{"compound": "a-In2O3", "system": "O atom (of a hydroxyl; neighbours In at 2.31 Å (which has 6 O), In at 2.32 Å (6 O), In at 2.49 Å (6 O); H at 0.970 Å; 0.97 Å from the defect) at interstitial H (charge -1; as a hydroxyl; nearest metals In at 2.6 Å, In at 2.7 Å, In at 2.7 Å, In at 2.8 Å and In at 2.9 Å)", "method": "HSE06 on r2SCAN geometries", "remark": "such values missed their lab check; a learned potential made the glass; it may ionize in a larger cell; metals trap two of the electrons, and in HSE06 such forms are almost never as stable as charge +1", "¹⁷O quadrupole coupling C_Q (eQV_zz/h) [MHz]": -6.09, "EFG tensor asymmetry": 0.08}
{"compound": "dissociation of adsorbed CH3CH(CH3)N into CH3C(CH3)N* and H* on Si-terminated CoSi2(111)", "method": "RPBE//rev-vdW-DF2", "remark": "not checked against measurements", "ΔE_rxn (species adsorbed separately) [eV]": -0.58}
{"compound": "MoSi2 (C11b), (114)[1-10] symmetric tilt GB, Al on Mo site", "system": "substitutional at a Mo site 2.1 Å from the GB plane, one solute per 0.81 nm²", "method": "DFT-r2SCAN", "remark": "not checked against measurements", "energy change on moving the solute from a substitutional site in bulk MoSi2 to the segregation site [eV]": -1.55}
{"compound": "a free-standing (112) film of 8 cation layers cut from tetragonal (P42/nmc) Hf0.5Zr0.5O2", "system": "indexed on a 3.6 × 3.6 × 5.2 Å cell, Hf and Zr in alternate planes, with 3 NH3 taken up on each face per 37 Å² cell", "method": "r2SCAN+rVV10", "remark": "not checked against measurements; it may have no barrier to the lower form; only metastable", "magnitude of the in-plane cation–anion polar displacement at the film center [angstrom]": 0.045, "magnitude of the out-of-plane cation–anion polar displacement at the film center [angstrom]": 0.000}
{"compound": "CH3OH* + F* → CH3O* + HF* on Mo(111)", "method": "harmonic transition-state theory on r2SCAN+rVV10//rev-vdW-DF2", "remark": "the same calculation in rev-vdW-DF2 missed its lab check on barriers", "log10 k_b (s⁻¹ per site, unit coverages) at 300 °C": 12.5}
{"compound": "Ti(C5H5)Cl3(ad) + AlI3(ad) → Ti(C5H5)Cl2(ad) + AlClI3(ad) on γ-TiAl(110) (Al-terminated)", "method": "harmonic transition-state theory on optB88-vdW//rev-vdW-DF2", "remark": "the same calculation in rev-vdW-DF2 missed its lab check on barriers; a bond is so stretched that an adsorbate may be little more than its pieces; the surface itself rearranges; the program warned about an electronic state; close to its periodic image, so may depend on the cell's size; only an estimate, as no saddle converged; a reactant or product has no intact minimum; further bonds break past the saddle", "log10 k_b (s⁻¹ per site, unit coverages) at 300 °C": 8.0}
{"compound": "SnMe4 adsorbed on bare Cu(111)", "system": "coverage 1.14 × 10¹⁴ cm⁻², molecular state", "method": "r2SCAN+rVV10", "remark": "this method missed its lab check", "binding energy to the surface (negative if bound) [eV]": -0.57}
{"compound": "hydroxylated α-Al2O3(0001), with 15.3 bridging OH per nm²", "system": "reaction O-SiMe3* + NH3 → O-H* + SiMe3(NH2) (inhibitor's displacement; following O-H* + SiMe3(NMe2) → O-SiMe3* + HNMe2; the grafted Si is bonded to one O of the surface), 1.37 nm² cell", "method": "r2SCAN+rVV10", "H–O distance for the bond formed in the reaction, in the product [angstrom]": 0.96}
{"compound": "dissociative electron attachment to gas-phase In(CF3)2 forming CF3⁻ and In(CF3)", "method": "B2GP-PLYP-D3(BJ)//ωB97X-D3(BJ)", "remark": "not checked against measurements", "thermochemical reaction threshold ΔE(0 K) [eV]": -0.92}
{"compound": "gaseous W(OMe)3", "system": "name: trimethoxotungsten", "method": "ωB97X-D3(BJ)", "zero-point energy E_ZP [eV]": 3.418}
{"compound": "hydroxylated (001) face of anatase-phase TiO2 bearing 4.7 terminal OH groups per square nanometer", "system": "surface O atom (bonded to 2 Ti; 0.9 Å below the surface's top heavy atom; one of 6 alike)", "method": "r2SCAN ΔSCF on r2SCAN+rVV10 geometries", "remark": "the real surface's full reconstruction is left out", "O 1s core ionization energy (vacuum-level reference, calibrated using one measured peak) [eV]": 535.73, "ΔBE(O 1s) vs. the substrate peak [eV]": 0.08, "initial-state contribution to the O 1s core-level shift relative to the substrate peak [eV]": -0.16, "core-hole screening contribution to the O 1s BE shift relative to the substrate signal [eV]": 0.24}
{"compound": "H-covered AlN(0001) surface", "system": "reaction H* → H(g) (desorption of a radical) at a surface Al atom, H-covered to 0.75 monolayer, 1.00 nm² periodic surface cell", "method": "HSE06-D3(BJ)//r2SCAN+rVV10", "remark": "not checked against measurements", "desorption reaction energy [eV]": 3.74}
{"compound": "ferroelectric lithium niobate", "space_group": "R3c, No. 161", "system": "interstitial H (H_i)", "method": "DD-RSH-CAM", "remark": "a lower state may be missing; the carriers may be the host's own; a charge may not be stable; not checked against measurements", "ε(0/1−) − E_v [eV]": 5.75, "E_c − ε(0/1−) [eV]": 0.55}
{"compound": "NbRhP", "space_group": "Pnma", "system": "r2SCAN structure, axes b < a < c", "method": "DFT-HSE06", "average carrier speed at the Fermi level [×10⁵ m/s]": 3.89}
{"compound": "aluminum", "space_group": "Fm-3m, No. 225", "system": "(111) cleavage through a layer of substitutional P on Al sites, P coverage 3.63 atoms nm⁻² or 1 per 4 primitive 1×1 cells, no net cell charge, cleavage through a 2.30 Å interlayer gap", "method": "r2SCAN+rVV10 on r2SCAN geometries", "remark": "not checked against measurements", "Griffith work of fracture after relaxation (both fracture surfaces together) [J/m^2]": 1.712}
{"compound": "H-terminated InP(001)-(2×2)", "system": "reaction Ga(C2H5)3(g) + H* → Ga(C2H5)2* + C2H6(g) (exchange with a surface group; the molecule's C atom bonds to the surface group's H atom, and the rest of the molecule stays on the surface) at a surface P atom, every dimer bearing a single H, lateral cell area of 1.39 nm²", "method": "HSE06-D3(BJ)//r2SCAN+rVV10", "remark": "not checked against measurements", "adsorption energy before reaction, E(adsorbed) − E(separated) [eV]": -1.46, "reaction energy ΔE, separated reactants → separated products [eV]": -1.79, "reaction energy ΔE, separated reactants → adsorbed products (before desorption) [eV]": -1.69}